Compound & Space group & System & Theory & Result \\
\hline
CaNi4Si2 & P42/mnm & (001) surface, 3.6 Å film & r2SCAN meta-GGA & density of states within about 0.2 eV of the Fermi energy 0.817 states/eV per atom \\
Sc5Ru4Ga & P4/mmm & (110) surface, 9.1 Å film & r²SCAN+rVV10 & density of states within about 0.2 eV of the Fermi energy 0.749 states/eV per atom \\
Nb2TaC3 (100) & P4/nmm, tetragonal & 9.4 Å thin film & GGA-PBEsol & density of states within about 0.2 eV of the Fermi energy 0.367 states/eV per atom \\
Fe4CoAl2 & R-3m & - & DFT-LDA & density of states within about 0.2 eV of the Fermi energy 0.875 states/eV per atom; spin polarization around the Fermi energy 40.45 %; highest spin moment of any atom 1.978 μB \\